According to DFT-r2SCAN, monoclinic In5AgAuPd5 (Cm) (biaxial ε∥ = +0.5%, (100) plane) has a maximum first-shell Pd–neighbour separation r_max of 2.902 Å and a strain along the (100) plane normal of -0.429 %.
At the DFT-r2SCAN level, PdSnTeSe3 (P21) (-2% uniaxial strain along [010]) shows a maximum first-shell Pd–neighbour separation r_max of 2.820 Å and a mean transverse normal strain of 0.619 %.
According to DFT-r2SCAN, MnPd4 (P-1) (-0.5% uniaxial strain along [010]) has a maximum first-shell Pd–neighbour separation r_max of 2.786 Å and a mean transverse normal strain of 0.179 %.
According to DFT-PBEsol, monoclinic Pd4FeMn3 (P2/m) (biaxial ε∥ = -0.5%, (001) plane) has a maximum first-shell Pd–neighbour separation r_max of 2.913 Å and a strain along the (001) plane normal of 0.366 %.